First-principles data

CuY$_3$O (space group Cmcm)
functional: r2SCAN
Y 4d electron count per atom (filled states): 2.0
centre of gravity of the occupied Y 4d states with respect to the Fermi energy: -1.68 eV
Cu 3d electron count per atom (filled states): 9.7
centre of gravity of the occupied Cu 3d states with respect to the Fermi energy: -3.21 eV
O 2p electron count per atom (filled states): 4.9
centre of gravity of the occupied O 2p states with respect to the Fermi energy: -5.64 eV

RhCoNb (space group Cmcm)
functional: r2SCAN
remark: metallic, and in good metals electrons carry most of the heat
K/G: 2.57
longitudinal sound velocity: 5.61 km/s
shear sound velocity: 2.84 km/s
Debye sound velocity v$_D$: 3.18 km/s
Debye temp.: 394 K
minimum lattice thermal conductivity κ$_{min}$: 1.1 W/(m K)

Sr3YbMn2O8 (space group Amm2)
functional: r2SCAN+U
absolute local spin moment on Yb including SOC: 0.56 μB
absolute local spin moment on Mn including SOC: 2.93 μB
net spin moment with SOC: 6.11 μB per formula unit

TiSrAsF (space group P4/nmm)
functional: r2SCAN
fluorine electric field gradient (V$_{zz}$): 0.81 ×10²¹ V/m²
(V$_{xx}$ − V$_{yy}$)/V$_{zz}$ at the F site: 0.00

Ba$_2$Te$_2$O$_5$ (space group Pm)
functional: r2SCAN + SOC
valence-band spin splitting Δ$_v$: 0.00 meV
k-linear spin-splitting coefficient of the valence band: 0.10 eV Å
CB spin splitting: 9 meV
conduction band spin splitting parameter α$_c$: 0.20 eV Å

C6H6N6O3 (space group P21/m)
functional: r2SCAN+rVV10
C 2p electron count per atom (filled states): 2.6
mean energy of the filled carbon 2p states measured from the valence band edge: -4.65 eV
H 1s electron count per atom (filled states): 0.6
mean energy of the filled hydrogen 1s states measured from the valence band edge: -4.08 eV
O 2p electron count per atom (filled states): 4.0
mean energy of the filled oxygen 2p states measured from the valence band edge: -4.36 eV

PtRhNiCr (space group Pmmm)
functional: r2SCAN
average volume per atom: 13.3 A^3/atom

AlGa$_2$La$_8$ (space group Immm)
functional: r2SCAN
average Bader volume per La atom: 29.7 Å^3
average Bader volume per Ga atom: 32.5 Å^3
average Bader volume per Al atom: 35.3 Å^3

VPb$_3$Cl$_8$ (space group C222)
functional: r2SCAN+U+rVV10
magnetic moment per atom: 0.25 μB/atom

Cs2PtTe2 (space group Immm)
functional: r2SCAN+rVV10 shifted to the HSE06 gap
long-wavelength refractive index: 2.51
ion-clamped dielectric constant: 6.32
optical constant n at 589 nm: 2.86
static electronic birefringence: 0.696
589 nm birefringence: 1.127
energy at which direct absorption first reaches 1 per micrometre: 2.42 eV

Pd$_3$La$_2$Ca (space group P4/mmm)
functional: r2SCAN
energy width ΔE of the hyperbolic window: 0.00 eV
average interband ε₂ between 800 and 2500 nm: 16

BiZn$_4$Ag$_8$ (space group I4/mmm)
functional: r2SCAN
DOS at the Fermi level (SOC included): 0.31 per eV per atom